{"formula": "chalcopyrite CuGaS2", "sg": "I-42d", "case": "on the r2SCAN structure", "xc": "r2SCAN with independent particles and G0W0's gap, where absorption reaches 1 per μm", "calculated E_g^opt [eV]": 2.27, "measured": "band gap = 2.49 eV (chalcopyrite, direct)"}